F/a-HfO2 at 6.7 F atoms nm⁻², surface Hf atom (bonded to 3 O and 3 F, and to O of the adsorbate; 2.5 Å below the adsorbate-free surface's top heavy atom) beside reacted acetic acid (split into C2H3O2 (on Hf) and H (on O)), coverage = 0.84/nm2 by PBEsol ΔSCF on r2SCAN+rVV10 geometries (remark: its lab check passed, but had no case like this; one small patch, and a learned potential made the glass; the surface is metastable, as it has a lower form; its calibration, in a metal, may not carry over; other products may be lower; less sure for a transition metal in a compound) → hafnium 4f7/2 ionisation energy referred to the adsorbate-free surface's vacuum level after calibration against a single measured line 22.48 eV